Computed values

InGaZnO4 (amorphous), Zn atom (bonded to 4 O; to 3 O without the defect; 2.69 Å from the defect) at interstitial H (charge +1; as a hydroxyl; nearest metals Ga at 2.5 Å, Zn at 2.5 Å, Zn at 2.7 Å, Ga at 2.7 Å and Ga at 2.8 Å) by LAK on r2SCAN geometries (remark: such values missed their lab check; a learned potential made the glass; includes a lasting rearrangement of the glass) → quadrupole coupling C_Q of ⁶⁷Zn 42.8 MHz
amorphous In-Ga-Zn-O (In:Ga:Zn = 1:1:2), Zn atom (bonded to 4 O and 1 H; to 4 O without the defect; 1.70 Å from the defect) at an O vacancy holding one H (charge +1; as H on metal; the missing O was bonded to 1 In and 2 Zn; nearest metals Zn at 1.8 Å, Zn at 1.9 Å, In at 2.8 Å, Zn at 2.8 Å and Zn at 3.3 Å) by r²SCAN (remark: such values missed their lab check; a learned potential made the glass) → quadrupole coupling C_Q of ⁶⁷Zn 29.0 MHz, field-gradient asymmetry η 0.49